DFT results

At the r2SCAN+D3(BJ) level, an Ir_Na[0] center in NaCaIrH6 [F-43m] (72-atom cell) shows a total spin moment ms of the cell of 2 Bohr magnetons and a maximum spin magnetic moment on a single atom of 0.817 Bohr magnetons.
At the DFT (LDA) level, a P_O center (site 3 of 7) in Al2Ti2GeO9 [C2/m] (1 in 18) (remark: doubtful: the moment doesn't fit the electron count, so bands are partly filled on this k-mesh) shows a total spin moment ms of the cell of 0.500 Bohr magnetons and a maximum spin magnetic moment on a single atom of 0.398 Bohr magnetons.
At the DFT (LDA) level, a H_i[0] center in Ga7AlP8 [Pm] (32-atom cell) (remark: doubtful) shows a total spin moment ms of the cell of 0.353 Bohr magnetons and a maximum spin magnetic moment on a single atom of 0.100 Bohr magnetons.
According to DFT-r2SCAN, a Mn_Rh center in KRhTe2 [R-3m] (1 in 7) has a total spin moment ms of the cell of 4 Bohr magnetons and a maximum spin magnetic moment on a single atom of 4.230 Bohr magnetons.
At the DFT-r2SCAN level, a v_Si[0] center in Cu2MnSiS4 [I-42m] (32-atom cell) shows a total spin moment ms of the cell of 16 Bohr magnetons and a maximum spin magnetic moment on a single atom of 4.298 Bohr magnetons.
At the DFT-PBEsol level, a Bi_Po center in La2S2Po [P-3m1] (1 in 6) (remark: doubtful: the moment doesn't fit the electron count, so bands are partly filled on this k-mesh) shows a total spin moment ms of the cell of 0.544 Bohr magnetons and a maximum spin magnetic moment on a single atom of 0.139 Bohr magnetons.
At the mBEEF level, Nb substituting for Sr (10-fold site) in Sr3V2O8 [R-3m] (1 in 6) shows a total spin moment ms of the cell of 3 Bohr magnetons and a maximum spin magnetic moment on a single atom of 1.920 Bohr magnetons.
At the DFT-r2SCAN level, a Cu_Si center in akimotoite (MgSiO3) [R-3] (1 in 8) shows a total spin moment ms of the cell of 1 Bohr magnetons and a maximum spin magnetic moment on a single atom of 0.566 Bohr magnetons.
According to DFT-r2SCAN, P substituting for O in AmO2 [Fm-3m] (1 in 16) has a total spin moment ms of the cell of 39 Bohr magnetons and a maximum spin magnetic moment on a single atom of 4.951 Bohr magnetons.
According to DFT-HSE06, a Cu_Mo center in hexagonal MoTe2 (1 in 8) (remark: doubtful) has a total spin moment ms of the cell of 1 Bohr magnetons and a maximum spin magnetic moment on a single atom of 0.284 Bohr magnetons.
At the DFT-PBEsol level, a Lu_Sr center in SrCa3O4 [Pm-3m] (1 in 4) (remark: doubtful: the moment doesn't fit the electron count, so bands are partly filled on this k-mesh) shows a total spin moment ms of the cell of 0.777 Bohr magnetons and a maximum spin magnetic moment on a single atom of 0.035 Bohr magnetons.
At the DFT-r2SCAN level, a neutral I vacancy (site 1 of 2) in beta-BiI [C2/m] (24-atom cell) shows a total spin moment ms of the cell of 1 Bohr magnetons and a maximum spin magnetic moment on a single atom of 0.152 Bohr magnetons.
At the AM05 level, a W_Cr center in SrMnCr2O8 [P-3] (1 in 6) (remark: not the ground state) shows a total spin moment ms of the cell of 15 Bohr magnetons and a maximum spin magnetic moment on a single atom of 4.156 Bohr magnetons.
According to r2SCAN+rVV10, a v_Cd[0] center (site 2 of 2) in Mg2Cd2Zn3O7 [R3m] (42-atom cell) (remark: doubtful: the moment doesn't fit the electron count, so bands are partly filled on this k-mesh) has a total spin moment ms of the cell of 1.752 Bohr magnetons and a maximum spin magnetic moment on a single atom of 0.470 Bohr magnetons.
At the TASK level, a Mo_Pt center in PtN2 [Pa-3] (1 in 16) (remark: doubtful: the moment doesn't fit the electron count, so bands are partly filled on this k-mesh) shows a total spin moment ms of the cell of 2.54 Bohr magnetons and a maximum spin magnetic moment on a single atom of 2.314 Bohr magnetons.
According to SCAN+rVV10, a Rh_V center in B-V2O5 (1 in 8) has a total spin moment ms of the cell of 2 Bohr magnetons and a maximum spin magnetic moment on a single atom of 0.821 Bohr magnetons.